DFT results

Formula	System	Functional	Mo 5s share of the orbital emptied by vertical ionization [%]	Mo 4d share of the orbital emptied by vertical ionization [%]	O 2p share of the orbital emptied by vertical ionization [%]	Share of the orbital emptied by vertical ionization that lies outside the free atoms' occupied shells [%]	Root-mean-square radius of the orbital emptied by vertical ionization [Å]
gaseous MoOCl	name: chlorooxomolybdenum	ωB97M-V//ωB97X-D3(BJ)	41	33	16	9	1.6